Relaxed structures from a DFT study of Au on Cd's site in Mg3CdTe4 (P-43m)

They can include metastable forms and reference structures, such as a clean host or a free molecule. Learned potentials proposed many of the starting structures, and made any amorphous part.

A periodic cell (AuCd5Mg18Te24, charge +1, net moment 2 μB), relaxed in HSE06:
48
Lattice="6.4584 -6.4584 6.4584 6.4584 -6.4584 -6.4584 6.4584 12.9167 0" pbc="T T T"
Te 8.01 -4.928 -4.938
Te 11.349 4.94 -4.937
Te 11.267 -1.657 -4.83
Te 8.101 1.66 -4.831
Mg 9.69 -6.516 -3.265
Mg 6.411 -3.241 -3.274
Mg 12.954 3.248 -3.278
Mg 9.674 6.521 -3.261
Mg 9.685 0.003 -3.242
Te 11.229 -4.832 -1.668
Te 8.097 -1.684 -1.684
Te 11.277 1.687 -1.684
Te 8.14 4.832 -1.667
Te 4.85 -4.848 -1.647
Te 14.503 -1.627 -1.62
Te 4.869 1.625 -1.615
Te 14.523 4.846 -1.65
Te 1.7 -1.662 -1.497
Te 17.68 1.656 -1.477
Mg 16.128 -3.226 -0.052
Mg 3.243 3.228 -0.052
Cd 12.892 -6.42 -0.011
Mg 9.668 -3.245 0.015
Cd 6.502 -0.04 -0.005
Cd 12.871 0.035 -0.009
Mg 9.703 3.245 0.015
Cd 6.484 6.419 -0.007
Cd 12.917 6.456 0.025
Mg 3.319 -3.314 0.068
Mg 16.052 3.315 0.074
Te 11.269 -1.627 1.625
Te 8.101 1.63 1.626
Te 11.259 -8.048 1.65
Te 8.08 -4.84 1.676
Te 4.877 -1.677 1.663
Te 14.489 1.675 1.66
Te 11.289 4.843 1.677
Te 8.113 8.055 1.652
Mg 12.918 -3.209 3.223
Mg 9.686 0.003 3.23
Mg 6.448 3.21 3.222
Mg 9.693 -6.427 3.284
Mg 6.482 -3.259 3.306
Mg 12.886 3.257 3.301
Mg 9.682 6.434 3.288
Te 8.083 -1.612 4.85
Te 11.29 1.613 4.854
Au 12.924 6.447 6.225

A periodic cell (AuCd5Mg18Te24, charge +3), relaxed in HSE06 with forces of up to 0.14 eV/Å left:
48
Lattice="6.4584 -6.4584 6.4584 6.4584 -6.4584 -6.4584 6.4584 12.9167 0" pbc="T T T"
Te 11.976 7.359 -5.191
Te 11.149 -1.747 -4.787
Te 8.071 1.636 -4.793
Te 8.061 -4.702 -4.587
Mg 9.713 -6.604 -3.178
Mg 12.875 -3.253 -3.242
Mg 9.645 -0.034 -3.241
Mg 6.443 -2.931 -3.056
Mg 13.322 2.777 -2.897
Mg 9.234 6.699 -2.806
Te 4.916 -4.907 -1.723
Te 11.214 -4.83 -1.686
Te 14.503 -1.629 -1.657
Te 11.247 1.585 -1.654
Te 17.665 1.67 -1.694
Te 4.777 1.596 -1.555
Te 8.028 4.662 -1.554
Te 14.614 4.735 -1.557
Te 8.121 -1.517 -1.483
Mg 15.808 -3.632 -0.39
Mg 3.148 3.257 -0.107
Cd 12.871 -6.376 -0.026
Mg 9.663 -3.27 -0.005
Cd 12.782 -0.118 -0.006
Cd 12.942 6.375 0.014
Mg 9.753 9.588 0.015
Cd 6.435 0.055 0.124
Mg 9.69 3.128 0.051
Cd 6.363 6.26 0.076
Mg 9.772 -9.662 0.201
Te 14.561 1.482 1.533
Te 8.069 -4.868 1.601
Te 4.801 -1.716 1.64
Te 11.331 4.722 1.588
Te 8.15 7.932 1.56
Te 11.324 -7.978 1.672
Te 11.243 -1.717 1.653
Te 8.108 1.62 1.728
Mg 12.919 3.087 3.121
Mg 9.685 -6.402 3.225
Mg 12.829 -3.297 3.248
Mg 6.569 -3.196 3.169
Mg 9.711 -0.061 3.234
Mg 9.712 6.263 3.155
Te 14.689 4.592 4.643
Te 8.027 -1.584 4.833
Te 11.377 1.531 4.826
Au 12.906 6.251 5.529

A periodic cell (AuCd5Mg18Te24, charge +2, net moment 3 μB), relaxed in HSE06:
48
Lattice="6.4584 -6.4584 6.4584 6.4584 -6.4584 -6.4584 6.4584 12.9167 0" pbc="T T T"
Te 8.043 -4.901 -4.93
Te 11.253 -1.663 -4.857
Te 11.294 4.882 -4.933
Mg 6.391 -3.229 -3.261
Mg 9.663 -0.008 -3.284
Mg 12.935 3.203 -3.259
Mg 9.708 -6.543 -3.244
Mg 9.628 6.519 -3.245
Te 11.233 -4.836 -1.691
Te 8.094 -1.686 -1.709
Te 14.475 -1.616 -1.653
Te 11.239 1.661 -1.706
Te 8.098 4.813 -1.691
Te 14.532 4.801 -1.67
Te 11.263 8.087 -1.665
Te 4.86 1.595 -1.648
Te 17.759 1.569 -1.597
Mg 16.07 -3.255 -0.108
Mg 3.266 3.237 -0.107
Cd 12.889 -6.431 -0.043
Mg 9.68 -3.235 -0.028
Cd 6.494 -0.059 -0.034
Cd 12.841 0.031 -0.033
Mg 9.65 3.212 -0.03
Mg 16.093 3.251 0.032
Cd 6.451 6.411 -0.037
Cd 12.899 6.44 -0.026
Mg 9.705 9.642 0.029
Te 11.254 -8.079 1.612
Te 8.078 -4.849 1.589
Te 14.535 -4.81 1.6
Te 4.844 -1.688 1.627
Te 11.256 -1.63 1.603
Te 8.075 1.611 1.605
Te 14.489 1.666 1.628
Te 11.254 4.823 1.591
Te 8.08 8.064 1.613
Mg 9.695 -6.397 3.195
Mg 6.533 -3.246 3.209
Mg 12.892 -3.22 3.185
Mg 9.669 -0.007 3.198
Mg 6.435 3.202 3.185
Mg 12.804 3.224 3.211
Mg 9.641 6.379 3.192
Te 8.071 -1.626 4.82
Te 11.266 1.606 4.824
Te 14.488 4.875 4.868
Au 12.895 6.456 6.433

A periodic cell (AuCd5Mg18Te24, charge +3), relaxed in DD-RSH-CAM with forces of up to 0.10 eV/Å left:
48
Lattice="6.4584 -6.4584 6.4584 6.4584 -6.4584 -6.4584 6.4584 12.9167 0" pbc="T T T"
Te 11.963 7.373 -5.225
Te 11.149 -1.748 -4.782
Te 8.075 1.642 -4.79
Te 8.061 -4.693 -4.6
Mg 9.715 -6.609 -3.178
Mg 12.872 -3.259 -3.246
Mg 9.644 -0.035 -3.242
Mg 6.435 -2.937 -3.051
Mg 13.321 2.772 -2.892
Mg 9.234 6.71 -2.807
Te 4.912 -4.905 -1.724
Te 11.203 -4.826 -1.69
Te 14.502 -1.641 -1.664
Te 11.241 1.588 -1.657
Te 4.775 1.597 -1.564
Te 17.676 1.673 -1.649
Te 8.033 4.668 -1.561
Te 14.608 4.736 -1.563
Te 8.124 -1.526 -1.49
Mg 15.809 -3.633 -0.389
Mg 3.165 3.267 -0.114
Cd 12.873 -6.377 -0.029
Mg 9.659 -3.27 0
Cd 12.78 -0.124 -0.007
Mg 9.688 3.134 0.049
Cd 12.937 6.379 0.022
Mg 9.752 9.592 0.012
Cd 6.433 0.05 0.121
Cd 6.365 6.267 0.08
Mg 9.747 -9.642 0.209
Te 14.557 1.488 1.535
Te 8.071 -4.865 1.613
Te 4.8 -1.725 1.647
Te 11.322 4.722 1.597
Te 8.165 7.937 1.574
Te 11.327 -7.982 1.673
Te 11.238 -1.724 1.659
Te 8.109 1.624 1.724
Mg 12.92 3.091 3.122
Mg 9.688 -6.412 3.223
Mg 12.831 -3.294 3.25
Mg 6.568 -3.194 3.176
Mg 9.707 -0.059 3.229
Mg 9.714 6.264 3.167
Te 14.708 4.572 4.626
Te 8.035 -1.588 4.829
Te 11.37 1.533 4.819
Au 12.929 6.223 5.521

A periodic cell (AuCd5Mg18Te24, net moment 1 μB), relaxed in DD-RSH-CAM:
48
Lattice="6.4584 -6.4584 6.4584 6.4584 -6.4584 -6.4584 6.4584 12.9167 0" pbc="T T T"
Te 8.087 -4.819 -4.98
Te 11.276 4.829 -4.982
Te 11.31 -1.606 -4.815
Te 8.059 1.609 -4.817
Mg 9.65 -6.46 -3.33
Mg 6.464 -3.258 -3.318
Mg 12.903 3.262 -3.322
Mg 9.718 6.465 -3.326
Mg 12.901 -3.243 -3.229
Mg 9.684 0.002 -3.225
Mg 6.466 3.245 -3.23
Te 4.851 -4.847 -1.691
Te 11.221 -4.84 -1.675
Te 8.096 -1.686 -1.672
Te 11.276 1.687 -1.673
Te 8.15 4.839 -1.676
Te 14.524 4.845 -1.695
Te 14.521 -1.647 -1.624
Te 4.852 1.647 -1.62
Te 1.646 -1.645 -1.475
Te 17.728 1.644 -1.467
Cd 12.855 -6.467 -0.009
Mg 3.305 -3.29 0.017
Mg 9.662 -3.262 0.015
Mg 16.093 -3.284 -0.018
Cd 6.485 -0.032 -0.006
Cd 12.886 0.028 -0.009
Mg 3.28 3.286 -0.018
Mg 9.709 3.262 0.015
Mg 16.066 3.29 0.022
Cd 6.519 6.465 -0.006
Cd 12.917 6.456 0.006
Te 11.264 -1.645 1.626
Te 8.104 1.649 1.626
Te 11.218 -8.072 1.674
Te 8.081 -4.841 1.689
Te 4.864 -1.68 1.663
Te 14.503 1.678 1.66
Te 11.29 4.841 1.689
Te 8.153 8.077 1.675
Mg 9.685 0.003 3.217
Mg 9.655 -6.457 3.332
Mg 6.455 -3.271 3.322
Mg 12.916 3.269 3.321
Mg 9.719 6.459 3.333
Te 8.094 -1.615 4.83
Te 11.279 1.615 4.833
Au 6.461 -6.461 6.439

A periodic cell (AuCd5Mg18Te24, charge -1), relaxed in DD-RSH-CAM:
48
Lattice="6.4584 -6.4584 6.4584 6.4584 -6.4584 -6.4584 6.4584 12.9167 0" pbc="T T T"
Te 11.324 4.863 -4.857
Te 8.073 -4.838 -4.849
Te 11.288 -1.625 -4.836
Te 8.107 1.648 -4.836
Mg 9.657 -6.425 -3.262
Mg 6.484 -3.253 -3.262
Mg 12.904 3.275 -3.267
Mg 9.737 6.447 -3.27
Mg 9.697 0.011 -3.236
Te 14.574 -1.636 -1.65
Te 4.82 1.655 -1.65
Te 8.109 4.834 -1.651
Te 8.11 -8.093 -1.64
Te 4.823 -4.807 -1.638
Te 11.287 -4.816 -1.643
Te 8.099 -1.626 -1.646
Te 11.293 1.647 -1.645
Mg 9.729 -9.707 -0.033
Cd 6.467 -6.451 -0.017
Cd 12.926 -6.466 -0.008
Mg 3.206 -3.191 -0.031
Mg 9.689 -3.224 -0.006
Mg 16.196 -3.186 0.025
Cd 6.443 0.004 -0.014
Cd 12.95 0.016 -0.017
Mg 3.202 3.208 0.027
Mg 9.699 3.242 -0.006
Cd 6.477 6.48 -0.012
Te 11.286 -8.085 1.635
Te 8.101 -4.809 1.632
Te 4.821 -1.625 1.635
Te 11.292 -1.622 1.622
Te 8.097 1.644 1.625
Te 14.569 1.648 1.633
Te 11.285 4.83 1.633
Te 8.106 8.106 1.636
Mg 9.665 -6.479 3.243
Mg 6.429 -3.245 3.244
Mg 12.926 -3.221 3.221
Mg 9.696 0.011 3.225
Mg 6.462 3.242 3.226
Mg 12.958 3.266 3.241
Mg 9.728 6.504 3.248
Te 8.081 -8.065 4.834
Te 4.859 -4.838 4.842
Te 8.108 -1.635 4.807
Te 11.287 1.651 4.809
Au 6.485 -6.448 6.43

A periodic cell (AuCd5Mg18Te24, net moment 1 μB), relaxed in DD-RSH-CAM:
48
Lattice="6.4584 -6.4584 6.4584 6.4584 -6.4584 -6.4584 6.4584 12.9167 0" pbc="T T T"
Te 11.289 4.887 -5.013
Te 8.1 -4.795 -4.923
Te 11.31 -1.599 -4.832
Te 8.096 1.65 -4.83
Mg 12.933 3.307 -3.353
Mg 9.674 -6.43 -3.307
Mg 6.488 -3.224 -3.293
Mg 9.725 6.507 -3.327
Mg 9.699 0.022 -3.237
Te 8.094 -8.067 -1.692
Te 4.864 -4.824 -1.687
Te 11.246 -4.821 -1.656
Te 8.114 -1.645 -1.657
Te 14.515 -1.641 -1.657
Te 11.299 1.722 -1.712
Te 8.161 4.853 -1.698
Te 4.852 1.641 -1.626
Te 17.718 1.592 -1.467
Te 8.099 11.247 -1.522
Mg 16.115 -3.247 -0.058
Mg 9.641 -9.626 0.022
Cd 6.475 -6.451 -0.009
Cd 12.894 -6.445 -0.005
Mg 3.303 -3.265 0.008
Mg 9.673 -3.236 0.016
Au 0.077 0.02 -0.027
Cd 6.472 -0.034 0.015
Cd 12.9 0.055 -0.046
Mg 3.274 3.266 -0.012
Mg 9.709 3.258 -0.014
Cd 6.523 6.465 -0.021
Te 11.288 -1.622 1.611
Te 8.113 1.654 1.617
Te 14.508 1.689 1.637
Te 11.251 -8.061 1.663
Te 8.091 -4.832 1.684
Te 4.862 -1.683 1.687
Te 11.29 4.843 1.655
Te 8.154 8.088 1.655
Mg 12.927 -3.209 3.222
Mg 9.684 -0.005 3.208
Mg 6.437 3.217 3.208
Mg 9.659 -6.47 3.317
Mg 6.456 -3.293 3.336
Mg 12.908 3.266 3.287
Mg 9.714 6.449 3.293
Te 8.1 -1.623 4.827
Te 11.28 1.614 4.815

A periodic cell (AuCd5Mg18Te24, charge +1, net moment 2 μB), relaxed in DD-RSH-CAM with forces of up to 0.10 eV/Å left:
48
Lattice="6.4584 -6.4584 6.4584 6.4584 -6.4584 -6.4584 6.4584 12.9167 0" pbc="T T T"
Te 8.016 -4.922 -4.929
Te 11.342 4.934 -4.928
Te 11.261 -1.663 -4.827
Te 8.106 1.666 -4.828
Mg 9.694 -6.521 -3.262
Mg 6.405 -3.238 -3.271
Mg 12.961 3.245 -3.275
Mg 9.671 6.527 -3.258
Mg 9.685 0.003 -3.243
Te 11.224 -4.827 -1.674
Te 8.101 -1.69 -1.69
Te 11.272 1.693 -1.69
Te 8.145 4.827 -1.672
Te 14.528 4.842 -1.651
Te 4.846 -4.844 -1.649
Te 14.505 -1.631 -1.625
Te 4.867 1.629 -1.619
Te 1.706 -1.667 -1.5
Te 17.674 1.661 -1.48
Mg 16.126 -3.227 -0.057
Mg 3.244 3.23 -0.058
Cd 12.893 -6.42 -0.011
Mg 9.668 -3.245 0.015
Cd 6.502 -0.041 -0.005
Cd 12.871 0.036 -0.009
Mg 9.703 3.246 0.016
Cd 6.483 6.419 -0.008
Cd 12.917 6.456 0.027
Mg 3.317 -3.313 0.067
Mg 16.054 3.314 0.074
Te 11.265 -1.631 1.628
Te 8.105 1.634 1.629
Te 11.254 -8.05 1.654
Te 8.084 -4.836 1.681
Te 4.874 -1.683 1.667
Te 14.492 1.682 1.664
Te 11.285 4.839 1.681
Te 8.119 8.057 1.656
Mg 12.918 -3.208 3.222
Mg 9.686 0.003 3.23
Mg 6.449 3.21 3.22
Mg 9.692 -6.428 3.286
Mg 6.482 -3.26 3.308
Mg 12.888 3.258 3.304
Mg 9.683 6.434 3.29
Te 8.087 -1.615 4.845
Te 11.287 1.616 4.849
Au 12.924 6.447 6.219

A periodic cell (AuCd5Mg18Te24, charge +2, net moment 3 μB), relaxed in DD-RSH-CAM:
48
Lattice="6.4584 -6.4584 6.4584 6.4584 -6.4584 -6.4584 6.4584 12.9167 0" pbc="T T T"
Te 8.05 -4.891 -4.917
Te 11.247 -1.67 -4.853
Te 11.286 4.872 -4.919
Mg 6.385 -3.225 -3.256
Mg 9.663 -0.008 -3.284
Mg 12.942 3.199 -3.255
Mg 9.712 -6.548 -3.241
Mg 9.624 6.524 -3.242
Te 11.228 -4.83 -1.697
Te 8.099 -1.692 -1.715
Te 14.476 -1.621 -1.657
Te 4.859 1.601 -1.652
Te 11.234 1.668 -1.712
Te 8.103 4.808 -1.698
Te 14.54 4.795 -1.672
Te 11.255 8.093 -1.667
Mg 16.068 -3.256 -0.114
Mg 3.267 3.239 -0.113
Cd 12.89 -6.428 -0.043
Mg 9.681 -3.235 -0.028
Cd 6.497 -0.058 -0.034
Cd 12.839 0.031 -0.033
Mg 9.649 3.212 -0.029
Mg 16.091 3.253 0.038
Cd 6.45 6.408 -0.038
Cd 12.899 6.44 -0.025
Mg 9.707 9.64 0.036
Te 11.247 -8.08 1.619
Te 8.083 -4.845 1.589
Te 14.542 -4.803 1.604
Te 4.842 -1.695 1.634
Te 11.251 -1.634 1.606
Te 8.079 1.615 1.608
Te 14.491 1.674 1.634
Te 11.249 4.819 1.591
Te 8.087 8.065 1.619
Mg 9.698 -6.388 3.193
Mg 6.541 -3.243 3.206
Mg 12.892 -3.22 3.184
Mg 9.668 -0.007 3.196
Mg 6.435 3.202 3.183
Mg 12.795 3.221 3.209
Mg 9.638 6.37 3.191
Te 8.076 -1.627 4.816
Te 11.261 1.607 4.821
Te 11.292 8.038 4.849
Te 14.496 4.864 4.856
Au 12.895 6.456 6.431
